Calculated properties

r²SCAN on rescaled RPBE geometries run on Co [P6₃/mmc, #194], migration of the He interstitial, ferromagnetic state (remark: not checked against measurements; this functional tends to overestimate metals' moments) finished: classical energy barrier to three-dimensional migration (no ZPE) = 0.18 eV, activation energy for three-dimensional migration including RPBE zero-point energy = 0.16 eV
PBEsol on rescaled r²SCAN geometries run on RuO₂ [P4₂/mnm, #136], migration of the Cl interstitial, host O pushed off its site and replaced by Cl in the relaxed initial state (remark: not checked against measurements; run without spin, though r2SCAN would give the crystal moments; an unconverged hop may be higher; reaching this path from the most stable site may cost more) finished: classical energy barrier to three-dimensional migration (no ZPE) = 0.69 eV, ZPE-corrected 3D migration barrier (ZPE from r2SCAN) = 0.69 eV
RPBE on rescaled r²SCAN geometries run on RuTi [Pm3̄m, #221], migration of the C interstitial (remark: not checked against measurements) finished: classical energy barrier to three-dimensional migration (no ZPE) = 1.72 eV, ZPE-corrected 3D migration barrier (ZPE from r2SCAN) = 1.68 eV
PBEsol on rescaled r²SCAN geometries run on Mo [Im-3m], I migration by the interstitial mechanism (remark: not checked against measurements; the small cell strains the interstitial, raising its energy; the small cell strains the saddle, raising its energy) finished: classical energy barrier to three-dimensional migration (no ZPE) = 0.58 eV, ZPE-corrected 3D migration barrier (ZPE from r2SCAN) = 0.57 eV
r2SCAN meta-GGA run on ZrC [Fm3̄m, #225], migration of the F interstitial, host C pushed off its site and replaced by F in the relaxed initial state (remark: not checked against measurements; reaching this path from the most stable site may cost more) finished: classical energy barrier to three-dimensional migration (no ZPE) = 3.23 eV, ZPE-corrected migration barrier for 3D diffusion = 3.25 eV
r²SCAN+rVV10 on rescaled r²SCAN geometries run on Ta₂C [P3̄m1, #164], migration of the O interstitial (remark: not checked against measurements) finished: classical energy barrier to three-dimensional migration (no ZPE) = 4.78 eV, ZPE-corrected 3D migration barrier (ZPE from r2SCAN) = 4.72 eV
PBEsol on rescaled r²SCAN geometries run on IrSi [Pnma, #62], migration of the Ar interstitial, path involves Si kick-out, forming Ar_Si (remark: not checked against measurements; the small cell strains the interstitial, raising its energy; the small cell strains the saddle, raising its energy; a lower path may have been missed) finished: classical energy barrier to three-dimensional migration (no ZPE) = 3.02 eV, ZPE-corrected 3D migration barrier (ZPE from r2SCAN) = 3.01 eV
r2SCAN meta-GGA run on AuAl₂ [Fm3̄m, #225], migration of the P interstitial, host Au pushed off its site and replaced by P in the relaxed initial state (remark: not checked against measurements; the lowest interstitial has a host atom off its site, which may take a high barrier to reach; in the undisturbed crystal it would dissolve less, bind to vacancies more strongly and perhaps move faster; reaching this path from the most stable site may cost more) finished: classical energy barrier to three-dimensional migration (no ZPE) = 1.11 eV, ZPE-corrected migration barrier for 3D diffusion = 1.11 eV
r2SCAN meta-GGA run on TiC [Fm-3m], S migration by the interstitial mechanism, at rest S takes a site of C and pushes that atom out (remark: not checked against measurements; the lowest interstitial has a host atom off its site, which may take a high barrier to reach; in the undisturbed crystal it would dissolve less, bind to vacancies much more strongly and perhaps move faster; a lower path may have been missed; reaching this path from the most stable site may cost more) finished: classical energy barrier to three-dimensional migration (no ZPE) = 5.60 eV, ZPE-corrected migration barrier for 3D diffusion = 5.59 eV
r2SCAN meta-GGA run on ZrN [Fm3̄m, #225], migration of the Ar interstitial, host N pushed off its site and replaced by Ar in the relaxed initial state (remark: not checked against measurements; the small cell strains the interstitial, raising its energy; the small cell strains the saddle, raising its energy) finished: classical energy barrier to three-dimensional migration (no ZPE) = 1.73 eV, ZPE-corrected migration barrier for 3D diffusion = 1.71 eV
PBEsol on rescaled r²SCAN geometries run on TiSi₂ [Cmcm, #63], migration of the S interstitial, path involves Si kick-out, forming S_Si (remark: not checked against measurements; an unconverged hop may be higher) finished: classical energy barrier to three-dimensional migration (no ZPE) = 1.40 eV, ZPE-corrected 3D migration barrier (ZPE from r2SCAN) = 1.37 eV
r2SCAN meta-GGA run on Hf [P6₃/mmc, #194], migration of the B interstitial (remark: this method missed its lab check on diffusivities) finished: classical energy barrier to three-dimensional migration (no ZPE) = 2.21 eV, ZPE-corrected migration barrier for 3D diffusion = 2.17 eV
PBEsol on rescaled r²SCAN geometries run on Pt [Fm3̄m, #225], migration of the S interstitial (remark: not checked against measurements; run without spin, though r2SCAN would give the crystal moments; the small cell strains the interstitial, raising its energy; the small cell strains the saddle, raising its energy) finished: classical energy barrier to three-dimensional migration (no ZPE) = 0.90 eV, ZPE-corrected 3D migration barrier (ZPE from r2SCAN) = 0.88 eV
PBEsol on rescaled r²SCAN geometries run on Ta₂AlC [P6₃/mmc, #194], migration of the Cl interstitial (remark: not checked against measurements) finished: classical energy barrier to three-dimensional migration (no ZPE) = 6.08 eV, ZPE-corrected 3D migration barrier (ZPE from r2SCAN) = 6.09 eV
PBEsol on rescaled r²SCAN geometries run on CoAl [Pm-3m], P migration by the interstitial mechanism (remark: not checked against measurements; run without spin, though r2SCAN would give the crystal moments; the small cell strains the interstitial, raising its energy; the small cell strains the saddle, raising its energy) finished: classical energy barrier to three-dimensional migration (no ZPE) = 0.21 eV, ZPE-corrected 3D migration barrier (ZPE from r2SCAN) = 0.18 eV
r2SCAN meta-GGA run on TaN [P6̄2m, #189], migration of the Br interstitial, host N pushed off its site and replaced by Br in the relaxed initial state (remark: not checked against measurements; the small cell strains the interstitial, raising its energy; the small cell strains the saddle, raising its energy; a lower path may have been missed) finished: classical energy barrier to three-dimensional migration (no ZPE) = 4.86 eV, ZPE-corrected migration barrier for 3D diffusion = 4.85 eV
r2SCAN meta-GGA run on HfN [Fm3̄m, #225], migration of the Cl interstitial, host N pushed off its site and replaced by Cl in the relaxed initial state (remark: not checked against measurements; the small cell strains the interstitial, raising its energy; the small cell strains the saddle, raising its energy) finished: classical energy barrier to three-dimensional migration (no ZPE) = 2.02 eV, ZPE-corrected migration barrier for 3D diffusion = 2.02 eV
r2SCAN meta-GGA run on Ti2AlN [P63/mmc], C migration by the interstitial mechanism, at rest C takes a site of N and pushes that atom out (remark: not checked against measurements; the lowest interstitial has a host atom off its site, which may take a high barrier to reach; in the undisturbed crystal it would dissolve less, bind to vacancies more strongly and perhaps move faster; reaching this path from the most stable site may cost more) finished: classical energy barrier to three-dimensional migration (no ZPE) = 4.70 eV, ZPE-corrected migration barrier for 3D diffusion = 4.67 eV
PBEsol on rescaled r²SCAN geometries run on Ta₄N₃ [I4/mmm, #139], migration of the F interstitial, path involves N kick-out, forming F_N (remark: not checked against measurements) finished: classical energy barrier to three-dimensional migration (no ZPE) = 2.84 eV, ZPE-corrected 3D migration barrier (ZPE from r2SCAN) = 2.84 eV
RPBE on rescaled r²SCAN geometries run on OsAl [Pm3̄m, #221], migration of the Ar interstitial (remark: not checked against measurements; the small cell strains the interstitial, raising its energy; the small cell strains the saddle, raising its energy) finished: classical energy barrier to three-dimensional migration (no ZPE) = 0.52 eV, ZPE-corrected 3D migration barrier (ZPE from r2SCAN) = 0.51 eV
PBEsol on rescaled r²SCAN geometries run on RhAl [Pm3̄m, #221], migration of the Ar interstitial (remark: not checked against measurements; the small cell strains the interstitial, raising its energy; the small cell strains the saddle, raising its energy; a lower path may have been missed) finished: classical energy barrier to three-dimensional migration (no ZPE) = 0.21 eV, ZPE-corrected 3D migration barrier (ZPE from r2SCAN) = 0.19 eV
r²SCAN+rVV10 on rescaled r²SCAN geometries run on TiSi [Pnma], P migration by the interstitial mechanism (remark: not checked against measurements) finished: classical energy barrier to three-dimensional migration (no ZPE) = 2.25 eV, ZPE-corrected 3D migration barrier (ZPE from r2SCAN) = 2.24 eV